Within PBEsol, SrCaO2 in R-3m (+2.4% uniaxial strain along [0001]) is found to have a hole mass (harmonic mean over directions) of 0.860 m_e. Within PET-OMat-S (machine-learned potential), rhombohedral Al₄C₂Ge in R3m is found to have a lowest optical phonon at the zone centre (negative if imaginary) of 56.46 cm⁻¹. tetragonal TiNbO₄ in P4̄m2 was studied in PBE, where its density equals 5.369 g/cm³, its mean distance to the nearest neighbour equals 1.964 Å, its lattice constant a equals 3.481 Å, its lattice constant c equals 5.226 Å and its mean distance from the Nb site to its 4 nearest neighbours equals 1.961 Å. Within MACE-MPA-0 (machine-learned potential), zinc-blende BeSe is found to have a shear modulus (Hill average) of 46.85 GPa, a Young's modulus (Hill average) of 118.9 GPa, an elastic constant C11 of 130.7 GPa, an elastic constant C12 of 63.56 GPa, an elastic constant C44 of 58.56 GPa and a Poisson's ratio (Hill average) of 0.269.